Simulation summary

With PBEsol, we obtain for Si: the Si(001) surface with 1 Ge, 1 P and 3 H added, structure 8e1bbb a ΔE vs. initial structure of -1.59 eV.

With DFT (r2SCAN), we obtain for HfO2: monoclinic HfO2 with 2 N added and 1 O removed, in charge state −2, structure f29f93 a ΔE vs. initial structure of -0.42 eV.